PrB2O4Cl in P-1
functional: HSE06
remark: or more, without spin-orbit coupling
hole mass in HSE06, in the heaviest direction: 50 mₑ

Bi2 O1 Se2 in P4/nmm, No. 129, carriers: holes
functional: HSE06
remark: or more
hole mass in HSE06, in the heaviest direction: 50 mₑ

Ag3 F6 Zn1 in P2₁/c, No. 14
functional: HSE06
remark: or more, without spin-orbit coupling
hole mass in HSE06, in the heaviest direction: 50 mₑ

Cd3 Cl3 P1 in P-3m1, No. 164
functional: HSE06
remark: or more
hole mass in HSE06, in the heaviest direction: 50 mₑ